DFT results

Crystal	System	Functional	Remark	Result
formation of Al(N(CH3)2)* and H* from AlH(N(CH3)2)* on the (110) face of molybdenum	-	RPBE//rev-vdW-DF2	this method puts whole depositions too far uphill; a bond is so stretched that an adsorbate may be little more than its pieces	reaction energy relative to isolated adsorbed species, without coadsorbate interactions -0.25 eV
C2H2(a) → CHC(a) + H(a) on the Ru(0001) facet	-	RPBE//rev-vdW-DF2	not checked against measurements	reaction energy relative to isolated adsorbed species, without coadsorbate interactions -0.01 eV
MoSi2(10-11) surface reaction SiF2I* → SiF2* + I* (hexagonal crystal structure, Si-terminated slab)	-	optB88-vdW//rev-vdW-DF2	not checked against measurements; the surface itself rearranges	reaction energy relative to isolated adsorbed species, without coadsorbate interactions -0.61 eV
TiN(111) capped by 1 ML O in the next-layer N positions, with one in three O bearing H	reaction H2 → H* + H*, lateral cell area: 0.93 nm²	optB88-vdW//r2SCAN+rVV10	not checked against measurements	final-state energy with products adsorbed, relative to reactants at infinite separation 1.18 eV